Within HSE06, the (100) surface plane of MgCu$_{2}$Zn$_{4}$ (space group I4/mmm, no. 139) (film thickness 9.5 Å) (remark: doubtful) is found to have an electronic density of states near the Fermi level (within about 0.2 eV) of 0.193 states/eV per atom.
The (100) surface plane of TaRuRhGa (space group I$\bar{4}$m2, no. 119) (film thickness 8.2 Å) was studied in TM, where its electronic density of states near the Fermi level (within about 0.2 eV) equals 0.744 states/eV per atom.
Within TASK, the (101) surface plane of Sc$_{5}$Zn$_{4}$Al (space group P4/mmm, no. 123) (film thickness 13.0 Å) is found to have an electronic density of states near the Fermi level (within about 0.2 eV) of 0.676 states/eV per atom.
The (0001) surface plane of V$_{2}$Mo$_{2}$Al$_{3}$ (space group R$\bar{3}$m, no. 166) (film thickness 12.3 Å) was studied in SCAN+rVV10, where its electronic density of states near the Fermi level (within about 0.2 eV) equals 0.740 states/eV per atom.